crystal, system, theory, remark, result
α-cristobalite SiO2(101) with 4.9 single silanols per nm², "reaction O-Co(C5H5)* + MeOH → O-Co(OMe)* + CpH (co-reactant's ligand exchange; following O-H* + CoCp2 → O-Co(C5H5)* + CpH; the grafted Co is bonded to one O and one OH of the surface), 1.63 nm² cell", RPBE//r2SCAN+rVV10, r2SCAN+rVV10 missed its lab check on barriers; a spin crossing wasn't calculated; the reference surface isn't in its lowest form; the reference surface relaxed to a lower form, transition-state energy (relative to the separated reactants) 0.85 eV; reverse barrier (from the adsorbed products) 0.76 eV
"hydroxylated monoclinic HfO2(-111), with 2.3 terminal OH, 2.3 bridging OH and 2.3 H2O per nm²", "surface Hf atom (bonded to 6 O, and to N of the adsorbate; 1.9 Å below the adsorbate-free surface's top heavy atom) beside reacted Hf(NMe2)4 (split into C6H19HfN3 (with H from the slab, on Hf and O) and C2H7N (with H from the slab, with no bond to the surface)), coverage 0.76 per nm²", HSE06 ΔSCF on r2SCAN+rVV10 geometries, "its lab check passed, but had no case like this; other products may be lower; less sure for a transition metal in a compound", core-level Hf 4f7/2 binding-energy shift (relative to the substrate's own line) -0.06 eV